Calculated properties

Compound	Space group	System	Method	Calculated VBM–CBM gap [eV]
SnHfSr2O6	#123	pressurized to 6 GPa	GGA-PBEsol	3.9
VTaO5	#11	+4.5% shear, axes [100] and [010]	SCAN	1.8
Mn2P2S3Se3	#8	-	DFT-LDA	0.6
magnesium hafnate	#140	-	DFT-LDA	2.0